compound & symmetry & system & functional & result & measured \\
\hline
CoNiBe$_{2}$ & Pmc2$_{1}$, no. 26 & - & r2SCAN & theoretical density 6.26 g/cc; decomposition energy (negative if stable) 143 meV/atom; E$_{coh}$ per atom 4.45 eV per atom; density of states at the Fermi energy 0.36 per eV per atom & - \\
LaInSb2 & P21/m & (110) surface & r2SCAN+rVV10 & work function Φ 3.75 eV & - \\
ZnGa$_{3}$GeP$_{5}$ & C222$_{1}$, no. 20 & - & r2SCAN & net magnetic moment μ 0.00 μB per atom & - \\
KGaTe$_{2}$ & C2/c, no. 15 & - & HSE06 & calculated band gap E$_{g}$ 2.11 eV & - \\
Au3NbTe4 & P-43m & temperature: 300 & Boltzmann equation in PET-MAD, on a structure that the potential relaxed and DFT didn't & relative weight of the Wigner coherence term in κ$_{lat}$ at room temperature (BTE with an ML interatomic potential) 2.94 %; relative contribution of four-phonon processes to the scattering of heat-carrying modes at room temperature, from the Boltzmann transport equation with a machine-learned potential 31.9 %; phonon mean free path at 50% cumulative lattice thermal conductivity at room temperature (BTE, machine-learning potential) 165.0 nm; lattice thermal conductivity along the a axis at room temperature from the Boltzmann transport equation with a machine learning interatomic potential 1.96 W/mK; κ$_{L}$ along b at room temperature (BTE, MLIP) 1.96 W/mK; c-axis phonon thermal conductivity κ$_{ph}$ at room temperature (Boltzmann transport equation, MLFF) 1.96 W/mK & - \\
Tl$_{2}$Hg$_{2}$ZnS$_{4}$ & C2/c, no. 15 & - & r2SCAN+rVV10 & average volume per atom 24.3 Å³/atom & - \\
Ni2Be5 & P6/mmm & - & r2SCAN & average volume per atom 8.4 Å³/atom & - \\
YReCo & Imma & - & r2SCAN, Reuss's bound at 300 K & r2SCAN-calculated K$_{Reuss}$ at room temperature 138.2 GPa & - \\
La$_{3}$Ga$_{5}$O$_{12}$ (lanthanum gallium garnet) & Ia$\bar{3}$d, no. 230 & - & G0W0 with spin-orbit coupling & calculated band gap E$_{g}$ 5.32 eV & - \\
CsFe$_{2}$As$_{2}$ & I4/mmm, no. 139 & - & r2SCAN & largest atomic magnetic moment 2.97 μB; magnetization 0.00 T; E(lowest non-FM order) − E(FM) -417 meV per magnetic atom & - \\
Li$_{5}$Ga$_{2}$Al$_{2}$ & P$\bar{3}$m1, no. 164 & - & PBEsol & shear elastic modulus 42 GPa; Young's modulus E 95 GPa & - \\
Sc$_{2}$Te$_{3}$ (scandium(III) telluride) & Immm, no. 71 & - & HSE06+D3 & calculated E$_{g}$^dir 1.26 eV; theoretical density 5.58 g/cc; decomposition energy (negative if stable) 46 meV/atom & Sc2Te3 (hexagonal): density 5.29 g/cm³ (298 K) \\